Calculated properties

Si-I, N–Se complex (N_Si–Se_Si), charge 0, spin 1/2, about C3v symmetry, nucleus: Si with 4 Si at 2.35 to 2.41 Å, 5.91 Å from the atom with the most spin, mean of 6 alike by HSE06 (remark: the cell is far too small for this state; sensitive to the k-mesh; the isotropic part lacks core polarization) => ²⁹Si Fermi contact term -14.5 MHz, ²⁹Si anisotropic hyperfine parameter b (with A∥ = a + 2b) -0.50 MHz
4H-SiC (space group P63mc), Si on C's site next to vanadium (V, which isn't a vacancy) on Si's site, 4H polytype, charge -1, spin 1, on the quasi-cubic site of C and the quasi-cubic site of Si, about C3v symmetry, nucleus: Si with 4 C at 1.89 to 1.91 Å, 4.33 Å from the atom with the most spin by DD-PBE0 on HSE06 geometries (remark: the isotropic part lacks core polarization) => ²⁹Si Fermi contact term 1.97 MHz, ²⁹Si anisotropic hyperfine parameter b (with A∥ = a + 2b) 0.11 MHz
Si2N2O (space group Cmc21), Al on Si's site next to O on N's site, charge +1, spin 1/2, about C1 symmetry, nucleus: Si with 1 O at 1.61 Å and 3 N at 1.70 to 1.78 Å, 1.78 Å from the atom with the most spin by HSE06 (remark: the isotropic part lacks core polarization) => ²⁹Si Fermi contact term 24.3 MHz, ²⁹Si anisotropic hyperfine parameter b (with A∥ = a + 2b) 0.28 MHz
zinc-blende SiGe, Ni substituting for Si (Ni_Si), an ordered alloy, charge -1, spin 1/2, about Cs symmetry, nucleus: Si with 4 Ge at 2.40 to 2.43 Å, 3.96 Å from the atom with the most spin, mean of 2 alike by PBEsol on HSE06 geometries (remark: not the lowest state that a search found; not HSE06's ground state; the isotropic part lacks core polarization) => ²⁹Si Fermi contact term 1.72 MHz, ²⁹Si anisotropic hyperfine parameter b (with A∥ = a + 2b) 0.36 MHz
β-Si3N4, Ir substituting for Si (Ir_Si), charge 0, spin 1/2, about Cs symmetry, nucleus: Si with 4 N at 1.69 to 1.74 Å, 3.13 Å from the atom with the most spin, mean of 2 alike by DD-PBE0 on HSE06 geometries (remark: the isotropic part lacks core polarization) => ²⁹Si Fermi contact term -26.5 MHz, ²⁹Si anisotropic hyperfine parameter b (with A∥ = a + 2b) -1.92 MHz
quartz (SiO2) (space group P3221, no. 154), F–Zr complex (F_O–Zr_Si), charge 0, spin 1/2, about C1 symmetry, nucleus: Si with 4 O at 1.61 to 1.62 Å, 4.83 Å from the atom with the most spin by HSE06 (remark: this charge is never the stable one; the isotropic part lacks core polarization) => ²⁹Si Fermi contact term -37.7 MHz, ²⁹Si anisotropic hyperfine parameter b (with A∥ = a + 2b) -1.93 MHz